Simulation summary

With AM05, we obtain for GaCoRuGe (F-43m) (remark: without LO-TO splitting) a top zone-centre optical mode of 221 cm-1.

With SevenNet-0 (machine-learned potential), we obtain for W2PtCoP4 (P-3m1) (remark: doubtful: it relaxed to a cell whose proportions differ from the given one's by over 8%; without LO-TO splitting) a top zone-centre optical mode of 308 cm-1.